Computed values

tetragonal Al3 Ge1 Ru4 (space group P4/mmm)
functional: r²SCAN
bulk modulus: 225 GPa

monoclinic Al5 As2 N3 (space group Cm)
functional: MACE-MPA-0 (machine-learned potential)
remark: doubtful: it relaxed to a cell whose proportions differ from the given one's by over 8%
bulk modulus: 130 GPa

HfTaCSb (space group P-6m2)
functional: GGA-PBEsol
bulk modulus: 174 GPa

MgLaPt2Zn2 (space group P-3m1)
functional: HSE06
bulk modulus: 97 GPa

hexagonal Ga5 Ir1 Zr3 (space group P-62m)
functional: PET-OMat-S (machine-learned potential)
bulk modulus: 118 GPa

orthorhombic Al4 As1 N2 Sb1 (space group Pmm2)
functional: PET-OMAD-S (machine-learned potential)
remark: doubtful: it relaxed to a cell whose proportions differ from the given one's by over 8%
bulk modulus: 85 GPa

hexagonal Ag2 Cu3 In1 (space group P-62m)
functional: PET-MAD-S 1.6 (machine-learned potential)
bulk modulus: 104 GPa

trigonal Rb4 S1 Se3 (space group P3m1)
functional: MACE-MPA-0 (machine-learned potential)
bulk modulus: 15 GPa

LaPdGaSn (space group R3m)
functional: GGA-PBEsol
bulk modulus: 84 GPa

hexagonal C1 P1 Ti2 (space group P6_3/mmc)
functional: MACE-MPA-0 (machine-learned potential)
bulk modulus: 195 GPa

tetragonal Ru1 Si1 Y1 (space group P4/nmm)
functional: HSE06
bulk modulus: 110 GPa

tetragonal Ag1 Al1 Cu2 (space group I-4m2)
functional: PET-OMat-S (machine-learned potential)
bulk modulus: 117 GPa

Sn4GeS4Se6 (space group P3m1)
functional: rVV10
bulk modulus: 36 GPa

rhombohedral Al2 As3 In5 P4 (space group R3m)
functional: PET-OMAD-S (machine-learned potential)
bulk modulus: 63 GPa

ZrTiSi2 (space group P21/m)
functional: GGA-PBEsol
bulk modulus: 152 GPa

monoclinic Ag3 C3 N3 S2 Te1 (space group Cm)
functional: GGA-PBEsol
remark: doubtful: it relaxed to a cell whose proportions differ from the given one's by over 8%
bulk modulus: 29 GPa

hexagonal C1 Ge1 Nb1 Zr1 (space group P-6m2)
functional: MACE-MPA-0 (machine-learned potential)
bulk modulus: 178 GPa

HfSnS3Te (space group P3m1)
functional: rVV10
bulk modulus: 33 GPa

Ti2CSi (space group Pmn21)
functional: GGA-PBEsol
bulk modulus: 168 GPa

Ta3Sn2PbSe6 (space group P-62m)
functional: HSE06
bulk modulus: 62 GPa

tetragonal Mo1 Nb1 Ta1 W1 (space group I4/mmm)
functional: MACE-MPA-0 (machine-learned potential)
bulk modulus: 274 GPa

fluorite-type cobalt disilicide (space group Fm-3m)
functional: r²SCAN
bulk modulus: 200 GPa
expt.: CoSi2 (Fm-3m): bulk modulus = 158 GPa (298 K, 660 A film on Si(100), from fitted C11 and C12, Brillouin scattering)

monoclinic Ba4 N2 S2 Sr1 (space group C2/m)
functional: HSE06
bulk modulus: 38 GPa

tetragonal Ni2 Pd1 Si2 (space group P4/mbm)
functional: SevenNet-0 (machine-learned potential)
bulk modulus: 182 GPa